Computed values

Q: What does r²SCAN+rVV10 give for an unsupported 8-cation-layer ZrO2 (112) slab cleaved from the tetragonal P42/nmc phase (3 adsorbed NH3 per face per 37 Å² surface unit cell, indices based on a 3.6 × 3.6 × 5.2 Å unit cell) (remark: not checked against measurements; it may have no barrier to the lower form; only metastable)?
A: The surface energy σ (mean of both faces, relative to the crystal and free NH3 at 0 K) is 0.42 J m-2, the relative energy ΔE taking the bulk m-phase (P21/c) and isolated NH3 at 0 K as zero is 181.8 meV per cation, the ΔE per adsorbed NH3 with respect to the clean film (negative when adsorption is favored) is -1.172 eV and the relative energy (vs. this slab's lowest-energy structure found) is 55 meV per cation.